Simulation summary

formula	case	method	remark	log10 of the uptake rate ratio of Cu(111) to SiO₂ at 150 °C	log10 of the uptake rate ratio of Cu(111) to SiO₂ at 250 °C	log10 of the uptake rate ratio of Cu(111) to SiO₂ at 350 °C
clean Cu(111) compared with amorphous SiO₂ with an OH density of 4.1 nm⁻²	initial uptake of tetrakis(dimethylamido)zirconium after the inhibitor acetylacetone (enol) (100 Pa; a full layer wherever it stays), precursor pressure at the surface 10 Pa	transition-state theory on optB88-vdW//r²SCAN+rVV10 (no better than guessing on published processes)	r2SCAN+rVV10 missed its lab check on sticking probabilities; first steps on ideal surfaces, not a film's selectivity; one patch of a glass that a learned potential made; the slab has a lower form; this approach missed its lab check on selectivity; uptake on Cu(111) may be too high; uptake on SiO2 may be too high	0.0	-0.1	-0.9